First-principles data

compound; symmetry; method; nearest neighbours (B–B) [Å]; nearest neighbours (Co–B) [Å]; nearest neighbours (Ni–B) [Å]; nearest neighbours (Sc–B) [Å]
ScCoNiB2; I-4m2; r2SCAN; 1.93; 2.07; 2.07; 2.61